{"formula": "stishovite (SiO2)", "case": "(100) surface, 6.4 Å film", "xc": "PET-OMat-S (machine-learned potential)", "specific surface energy [J m-2]": 1.00, "lab value": "SiO2 (phase not stated): mean surface energy 0.287 J/m²"}
{"formula": "InGaSb2", "sg": "P3m1", "case": "(11-20) surface, 6.8 Å film", "xc": "DFT-PBE", "specific surface energy [J m-2]": 0.33}
{"formula": "(11-20)-oriented hexagonal ordered Ta0.5Nb0.5C surface", "sg": "P-6m2", "case": "3.7 Å film", "xc": "DFT-PBE", "specific surface energy [J m-2]": 2.10}
{"formula": "YbH2", "sg": "Pnma", "case": "(100) surface, 11.3 Å film", "xc": "DFT-PBEsol", "specific surface energy [J m-2]": 0.83}
{"formula": "(010)-oriented orthorhombic Na2KCl3 surface", "sg": "Immm", "case": "11.8 Å film", "xc": "PBE+D3", "remark": "doubtful: it includes the strain energy of another functional's geometry", "specific surface energy [J m-2]": 0.25}
{"formula": "(110)-oriented L10 PtCo surface", "case": "5.7 Å film", "xc": "DFT-PBE", "specific surface energy [J m-2]": 2.20}
{"formula": "(001)-oriented cubic CsI surface", "sg": "Fm-3m", "case": "3.8 Å film", "xc": "SevenNet-0+D3(BJ) (machine-learned potential)", "specific surface energy [J m-2]": 0.12}
{"formula": "(001)-oriented B20 NiSi surface", "sg": "P213", "case": "8.9 Å film", "xc": "DFT (LDA)", "remark": "doubtful: it includes the strain energy of another functional's geometry", "specific surface energy [J m-2]": 1.38}
{"formula": "rock-salt HfC", "sg": "Fm-3m", "case": "(001) surface, 4.6 Å film", "xc": "PET-MAD-S 1.6 (machine-learned potential)", "specific surface energy [J m-2]": 1.89, "lab value": "HfC (phase not stated): mean surface energy 1.825 J/m² (1773 K, multiphase equilibrium)"}
{"formula": "(100)-oriented orthorhombic ordered ZnSe0.2Te0.8 surface", "sg": "Imm2", "case": "4.2 Å film", "xc": "PBE+D3", "remark": "doubtful: it includes the strain energy of another functional's geometry", "specific surface energy [J m-2]": 0.45}
{"formula": "(11-20)-oriented hexagonal MoP surface", "sg": "P-6m2", "case": "4.9 Å film", "xc": "SevenNet-0 (machine-learned potential)", "specific surface energy [J m-2]": 1.54}
{"formula": "(111)-oriented cubic Ru surface", "sg": "Fm-3m", "case": "8.7 Å film", "xc": "SevenNet-0 (machine-learned potential)", "specific surface energy [J m-2]": 2.88}
{"formula": "(0001)-oriented trigonal Fe2Mn surface", "sg": "P-3m1", "case": "7.3 Å film", "xc": "DFT-PBE", "remark": "doubtful", "specific surface energy [J m-2]": 2.70}
{"formula": "Cu2NiSn", "sg": "Cmcm", "case": "(001) surface, 4.3 Å film", "xc": "AM05", "specific surface energy [J m-2]": 1.48}
{"formula": "(110)-oriented monoclinic SnPb4MgS6 surface", "sg": "P2/m", "case": "10.8 Å film", "xc": "DFT-PBEsol", "remark": "doubtful: it includes the strain energy of another functional's geometry", "specific surface energy [J m-2]": 0.46}
{"formula": "hexagonal LiZnSb", "sg": "P63mc", "case": "(10-10) surface, 15.5 Å film", "xc": "PBE+D3(BJ)", "remark": "doubtful: it includes the strain energy of another functional's geometry", "specific surface energy [J m-2]": 1.03}
{"formula": "(001)-oriented monoclinic Sn2Ni3Sb2 surface", "sg": "C2/m", "case": "15.3 Å film", "xc": "PET-OMat-S (machine-learned potential)", "specific surface energy [J m-2]": 0.68}
{"formula": "rutile (TiO2)", "case": "(001) surface, 8.8 Å film", "xc": "DFT-PBEsol", "remark": "doubtful: it includes the strain energy of another functional's geometry", "specific surface energy [J m-2]": 1.25, "lab value": "TiO2 (rutile, P42/mnm): mean surface energy 2.2 J/m² (calorimetry)"}
{"formula": "(110)-oriented CsCl-type KCl surface", "case": "10.9 Å film", "xc": "PBE+D4", "specific surface energy [J m-2]": 0.27, "lab value": "KCl (Fm-3m): surface energy 0.11 J/m² (298 K)"}
{"formula": "(11-20)-oriented hexagonal FeNi surface", "sg": "P-6m2", "case": "6.2 Å film", "xc": "MEAM (force field)", "specific surface energy [J m-2]": 2.15}
{"formula": "(010)-oriented orthorhombic ordered Mg0.25Zn0.75O surface", "sg": "Amm2", "case": "3.9 Å film", "xc": "DFT-PBEsol", "specific surface energy [J m-2]": 2.88}
{"formula": "AuCuSn2", "sg": "P-3m1", "case": "(11-20) surface, 6.5 Å film", "xc": "DFT-PBE", "specific surface energy [J m-2]": 0.71}
{"formula": "(001)-oriented tetragonal ordered Ge0.5Si0.5O2 surface", "sg": "P-421m", "case": "11.2 Å film", "xc": "revPBE", "remark": "doubtful: it includes the strain energy of another functional's geometry", "specific surface energy [J m-2]": 2.06}
{"formula": "wurtzite InN", "sg": "P63mc", "case": "(10-10) surface, 12.3 Å film", "xc": "PW91", "remark": "doubtful: it includes the strain energy of another functional's geometry", "specific surface energy [J m-2]": 1.25}